| Crystal | System | Functional | Remark | Result |
|---|---|---|---|---|
| the reaction Al(Cp)* → Al* + (Cp)* on Al/Ru-terminated RuAl(110) | - | optB88-vdW//rev-vdW-DF2 | the same calculation in rev-vdW-DF2 missed its lab check; an adsorbate's ring lies on the surface, and has nearly left its metal | activation barrier relative to the adsorbed reactant 0.29 eV |
| Ru(dmpd)2* → Ru(CH3C(CH)CHC(CH2)CH3)(dmpd)* + H* step on a ruthenium(10-15) surface precovered with 5.9 NH per nm² | 1.69 nm² cell, dmpd: 2,4-dimethylpentadienyl | r2SCAN+rVV10//rev-vdW-DF2 | the same calculation in rev-vdW-DF2 missed its lab check on clean surfaces' barriers; the layer rearranges into a higher form than its reference, and a lower one may exist; the search may have missed a lower arrangement of the layer | activation barrier relative to the adsorbed reactant 0.22 eV; ETS − E(gas-phase reactant) -1.98 eV |
| the reaction Ta(CH3O)4(NH)* → Ta(CH3O)4* + NH* on N-terminated ε-TaN(10-11) | - | optB88-vdW//rev-vdW-DF2 | the same calculation in rev-vdW-DF2 missed its lab check | activation barrier relative to the adsorbed reactant 0.28 eV |
| the reaction CH2CCHNH2* → CH2CCHNH* + H* on Al/Cu-terminated θ-CuAl2(101) | - | r2SCAN+rVV10//rev-vdW-DF2 | the same calculation in rev-vdW-DF2 missed its lab check | activation barrier relative to the adsorbed reactant 1.02 eV; ETS − E(gas-phase reactant) -1.63 eV |
| the reaction CH3OH* → CH3O* + H* on Ir(211) precovered with 1.6 (MeCp) per nm² | 1.82 nm² cell | RPBE//rev-vdW-DF2 | - | activation barrier relative to the adsorbed reactant 0.45 eV; Ea,rev (from separately adsorbed products) 1.12 eV |
| dissociation of adsorbed SiH3Cl into SiH2Cl* and H* on Si-terminated CoSi2(111) bearing 3.4 acetylacetonate per nm² | 1.49 nm² cell, acac: acetylacetonate | optB88-vdW//rev-vdW-DF2 | the same calculation in rev-vdW-DF2 missed its lab check on clean surfaces' barriers; the layer has a lower arrangement that the search missed; a lower path, on which other bonds change too, may exist; a lower path may have been missed; DFT didn't follow the whole path | activation barrier relative to the adsorbed reactant 1.37 eV; ETS − E(gas-phase reactant) 1.05 eV |
| the reaction Ni(tmeda)* → Ni(CH3N(CH2)CH2CH2N(CH3)CH3)* + H* on Al-terminated NiAl(100) | tmeda: tetramethylethylenediamine | r2SCAN+rVV10//rev-vdW-DF2 | the same calculation in rev-vdW-DF2 missed its lab check; the barrier may be too low, as DFT didn't follow the whole path | activation barrier relative to the adsorbed reactant 1.22 eV |
| reaction Rh(EtCp)(chd)* → Rh(cyclo[CH2CHCHCHCHCH])(EtCp)* + H* on Rh(211) precovered with 7.9 O per nm² | 1.78 nm² cell, chd: 1,3-cyclohexadiene | optB88-vdW//rev-vdW-DF2 | the same calculation in rev-vdW-DF2 missed its lab check on clean surfaces' barriers; the layer rearranges into a higher form than its reference, and a lower one may exist; an adsorbate's ring lies on the surface, and has nearly left its metal | activation barrier relative to the adsorbed reactant 1.24 eV |
| the reaction HCHO* → HCO* + H* on Mo(110) precovered with 1.7 PhEt per nm² | 1.75 nm² cell, PhEt: ethylbenzene | rev-vdW-DF2 | this method missed its lab check on clean surfaces' barriers; the search may have missed a lower arrangement of the layer | activation barrier relative to the adsorbed reactant 0.39 eV; Ea,rev (from separately adsorbed products) 0.88 eV |
| reaction Al(N(CH3)2)2(dmap)* → Al(N(CH3)2)(dmap)* + N(CH3)2* on Al-terminated Ni2Al3(10-11) | dmap: 1-dimethylamino-2-propoxide | r2SCAN+rVV10//rev-vdW-DF2 | the same calculation in rev-vdW-DF2 missed its lab check; the barrier may be far too high, as the path may not begin at the reactant's lowest pose | activation barrier relative to the adsorbed reactant 1.08 eV; ETS − E(gas-phase reactant) -2.11 eV |
| reaction Hf(N(CH3)2)4(NH3)* → Hf(N(CH3)2)3(NH3)* + N(CH3)2* on Hf/N-terminated HfN(100) | - | rev-vdW-DF2 | this method missed its lab check | activation barrier relative to the adsorbed reactant 0.71 eV |
| the reaction Ni(CH3N(CH3)CH2CHN(CH3)CH3)* → Ni* + CH3N(CH3)CH2CHN(CH3)CH3* on Ni/Si-terminated NiSi(010) (axes b < a < c) | - | rev-vdW-DF2 | this method missed its lab check | activation barrier relative to the adsorbed reactant 0.90 eV |